DFT results

Calculations on Ti-substituted Pca2₁ HfO2, 6.25% of cation sites ((001) film at -3% biaxial strain, one quasi-random Hf30Ti2O64 cell, single domain, axis 1 the long one and 3 along the polarization as counted from fluorite) with DFT (PBEsol) (remark: not checked against measurements) yield an elastic constant C44 of 93 GPa, an elastic constant C55 of 107 GPa and an elastic constant C66 of 159 GPa. Calculations on an In atom (bonded to 5 O; 2.99 Å from the defect) at interstitial H (charge +1; as a hydroxyl; nearest metals In at 2.6 Å, Ga at 2.6 Å, In at 3.0 Å, Ga at 3.0 Å and Zn at 3.5 Å) in low-density non-crystalline InGaZnO4 (mass density 5.53 g/cm³) with LAK on r2SCAN geometries (remark: such values missed their lab check, which had only other elements; a learned potential made the glass; includes a lasting rearrangement of the glass) yield a ¹¹⁵In nuclear quadrupole coupling constant (C_Q) of -259 MHz. Calculations on SiH2I2 adsorbed on Si-terminated PtSi(011) (axes b < a < c) precovered with 6.3 Cl per nm² (1.58 nm² cell) with rev-vdW-DF2 (remark: this method missed its lab check on clean surfaces; the surface itself rearranges) yield an E_ads (negative if bound) of -0.32 eV. Calculations on the gas-phase abstraction pathway from InCl3 + SiH3 to InCl2 + SiH3Cl with transition-state theory with Eckart tunneling on PW6B95-D3(BJ)//ωB97X-D3(BJ) (remark: overstated, as the saddle lies below the reactants) yield a log10(k_∞/cm³ molecule⁻¹ s⁻¹) at 100 °C of -9.4, a log10(k_∞/cm³ molecule⁻¹ s⁻¹) at 200 °C of -9.6, a log10(k_∞/cm³ molecule⁻¹ s⁻¹) at 300 °C of -10.0 and a log10(k_∞/cm³ molecule⁻¹ s⁻¹) at 400 °C of -10.4. With LAK on r2SCAN geometries, we obtain for an O atom (bonded to 3 Ga; 2.72 Å from the defect) at interstitial H (charge +1; as a hydroxyl; nearest metals Ga at 2.5 Å, Ga at 2.6 Å, Ga at 2.6 Å, Ga at 3.2 Å and Ga at 3.3 Å) in amorphous-phase Ga2O3 (remark: such values missed their lab check; a learned potential made the glass) a ¹⁷O quadrupolar coupling constant C_Q of 4.49 MHz. With B3LYP-D4/C-PCM, we obtain for the Si-O bond-breaking reaction in wet etching of borosilicate glass (modeled as a SiF3-OB(OH)2 cluster) by aqueous HF (3 further explicit waters, etchant at 1 mol/L, associative path) (remark: this method missed its lab check) a G(top) − G(bottom) at 25 °C for the two points that set the ωB97M-V barrier of 23.7 kJ mol⁻¹. With r2SCAN with spin–orbit coupling + Boltzmann transport with a constant mean free path, we obtain for NiScSn [Pnma] (r2SCAN structure, axes b < a < c) (remark: the same calculation in r2SCAN missed its lab check; so anisotropic that a polycrystal's value can lie far from the mean) an apparent carrier concentration from the magnitude of the mean Hall coefficient at 295 K of 1.72 ×10²² cm⁻³ and a Hall mobility per nm of mean free path at 295 K of 2.02 cm2/V·s. With PBEsol on HSE06 geometries, we obtain for Sn on Hf's site next to a vacancy of O in monoclinic HfO2 [P21/c] (charge +1, spin 1/2, on the O site with 3 Hf at a mean 2.08 Å, about C1 symmetry, nucleus: O with 3 Hf at 2.06 to 2.09 Å, 3.54 Å from the atom with the most spin) (remark: this charge is never the stable one) an isotropic part of the ¹⁷O hyperfine tensor of -6.25 MHz, an electron–nuclear dipolar coupling constant T for ¹⁷O (A∥ = A_iso + 2T) of -1.86 MHz and a Voronoi spin population of the atom of 0.027 electrons.